Simulation summary

Crystal  Space group  Case  Method  Remark  Bader charge of the Fe atom (defect charge +3) [e]  Bader charge of the Fe atom (defect charge +1) [e]  Bader charge of the Fe atom (defect charge 0) [e]  Bader charge of the Fe atom (defect charge -1) [e]  Bader charge of the Fe atom (defect charge -2) [e]
HfZrO4  P-1  Fe on Zr's site, an ordered alloy  r²SCAN  this charge state isn't settled  1.91  1.97  1.92  1.87  1.48